Computed values

alpha-TeO2, F_O center; r2SCAN meta-GGA; F–Te nearest-neighbour bond length for charge +1 1.97 Å; distance of the F atom from the lattice site, charge +1 0.21 Å; F–Te nearest-neighbour bond length for charge -1 2.14 Å; distance of the F atom from the lattice site, charge -1 1.11 Å
trigonal Te, F_i center; r2SCAN+rVV10; F–Te nearest-neighbour bond length for charge +1 2.16 Å; F–Te nearest-neighbour bond length for charge -1 2.40 Å